First-principles data

crystal, space group, system, theory, result
MnFeTe2, -, "sheet, -2% uniaxial strain in its plane, at right angles to a shortest lattice vector", SevenNet-0 (machine-learned potential), total energy per atom referenced to zero strain 1.705 meV/atom; uniaxial membrane stress (negative in compression) -0.765 N/m
Cd2HgTe3, I-4m2, -2.4% biaxial strain in the (001) plane, PBEsol, total energy per atom referenced to zero strain 5.412 meV/atom; mean in-plane stress (negative in compression) -1.027 GPa
IrRhAl2, P4/mmm, +2% biaxial strain in the (001) plane, PET-OMat-S (machine-learned potential), total energy per atom referenced to zero strain 11.15 meV/atom; mean in-plane stress (negative in compression) 6.671 GPa
InGa2Al3N6, P3m1, "-2.4% biaxial strain in the (11-20) plane, other dimensions held", PBEsol, total energy per atom referenced to zero strain 19.38 meV/atom; mean in-plane stress (negative in compression) -11.49 GPa